{"formula": "hexagonal YAuGe (112̄0) surface", "sg": "P6₃mc, no. 186", "xc": "RPBE", "ΔE_H (RPBE) [eV]": -0.20, "ΔE_CH₃* (RPBE) [eV]": 0.68, "ΔE_H* − ΔE_CH₃* from RPBE [eV]": -0.88}
{"formula": "orthorhombic Ru₄GaAl₄Ge (001) surface", "sg": "Amm2, no. 38", "xc": "RPBE", "ΔE_H (RPBE) [eV]": -0.33, "ΔE_CO* (RPBE) [eV]": -0.57, "ΔE_H* − ΔE_CO* from RPBE [eV]": 0.23}
{"formula": "orthorhombic MoO₂ (101) surface", "sg": "Pnma, no. 62", "xc": "RPBE", "ΔE_H (RPBE) [eV]": -0.29}
{"formula": "tetragonal CoZn₃ (114) surface", "sg": "I4/mmm, no. 139", "case": "slab: large", "xc": "RPBE", "remark": "relaxed again to a volume 8% larger than its try's", "ΔE_H (RPBE) [eV]": -0.25, "ΔE_CH₃* (RPBE) [eV]": 1.07, "ΔE_H* − ΔE_CH₃* from RPBE [eV]": -1.31}